crystal	system	theory	remark	equilibrium charge state with E_F = E_VBM of GaN [e]	stable charge state at the CBM of GaN [e]
vacant O site near the boundary between SiO2 and GaN(1-100)	a-SiO2 side, 0.7 Å from interface 2, local coordination 1 Ga + 1 Si	DFT-HSE06	one site in one model; shallow levels aren't counted	2	0.00
Ga dangling bond (backed by three N) with Si in place of the Ga near the interface of Si3N4 on the polar faces of GaN	depth 0.6 Å in the GaN, Ga-polar (0001) face against Si3N4, interface 1	DFT-HSE06	one site in one model; shallow levels aren't counted; the defect moves or rebonds away from this site; a nearby site is lower; its depth differs with its charge	2	0.00